Calculated properties

We ran r2SCAN+U on the chromium vanadium oxide CrVO3 (space group No. 161) and found that its density is 5.05 g/cm³ and its energy above competing phases is 3 meV/atom.

When ZnThB2O6 (space group No. 113) is calculated with LDA, the energy of formation is -2.91 eV per atom.

When MgMnSi (space group P4/nmm) is calculated with r2SCAN, the energy of formation is -0.25 eV per atom.